Calculated properties

## Cu₃O₂F₂ [No. 14]
r2SCAN and HSE06 results
ε_s: 7.2

## Ca2ZnWO6 [C2/m]
r2SCAN results
ε_s: 46.6

## LaRhS₃ [No. 62]
r2SCAN results
ε_s: 22.9

## AgInSnS4 [Imma]
r2SCAN results
ε_s: 12.9

## Ba₃FeSbO₇ [No. 107]
r2SCAN+U and HSE06 results
ε_s: 17.7

## CoCl₂·H₂O [No. 33]
r2SCAN+U+rVV10 and HSE06 results
ε_s: 8.7

## In4Sn3O12 [P1]
r2SCAN results
ε_s: 17.3

## BiSnSbO₆ [No. 163]
r2SCAN results
ε_s: 23.8

## BaSrCa₂Se₄ [No. 10]
r2SCAN and r2SCAN+rVV10 results
ε_s: 11.2

## Ba2NdAlO5 [P21]
r2SCAN results
ε_s: 22.2

## lithium pyroarsenate [No. 2]
r2SCAN results
ε_s: 5.5

## MgF2 [Pbcn]
r2SCAN results
ε_s: 5.4
expt.: MgF2 (tetragonal, P42/mnm): static permittivity 5.165 (at 32.9 GHz)

## Aurivillius-phase Bi₂W₂O₉ [No. 60]
r2SCAN results
ε_s: 40.4

## Cu2WTe4 [I-42m]
r2SCAN and r2SCAN+rVV10 results
ε_s: 11.0

## GdTa₃O₉ [No. 12]
r2SCAN and PBEsol results
ε_s: 42.5

## CsPrS₂ [No. 166]
r2SCAN and r2SCAN+rVV10 results
ε_s: 12.5

## RbUO₃Cl [No. 11]
r2SCAN results
ε_s: 10.1

## Ba7Ti2Nb4O21 [R-3m]
r2SCAN results
ε_s: 49.7

## Cu₂GaAlSe₄ [No. 82]
r2SCAN results
ε_s: 10.3

## Ba₂Mn₂As₂O [No. 12]
r2SCAN and PBEsol+U results
ε_s: 18.9

## Ti₃O₅F [No. 2]
r2SCAN+U and HSE06 results
ε_s: 42.6

## hexagonal strontium aluminate [No. 173]
r2SCAN results
ε_s: 10.1

## WMoSeS₃ [No. 187]
r2SCAN and r2SCAN+rVV10 results
ε_s: 11.6

## NaTbO₂ [No. 141]
r2SCAN results
ε_s: 19.2

## MgInF₅ [No. 15]
r2SCAN results
ε_s: 7.3

## ordered Sr₀.₅Ca₀.₅F₂ [No. 166]
r2SCAN results
ε_s: 7.3

## BaCa₂F₆ [No. 12]
r2SCAN results
ε_s: 6.9

## YAgSeS [No. 4]
r2SCAN results
ε_s: 17.1

## Ti2O2F3 [Cc]
r2SCAN+U and HSE06 results
ε_s: 21.3

## RbMnO₂ [No. 2]
r2SCAN+U and HSE06 results
ε_s: 7.9

## SrBiGaO₅ [No. 15]
r2SCAN results
ε_s: 15.8

## BaAgSeF [P4/nmm]
r2SCAN results
ε_s: 14.1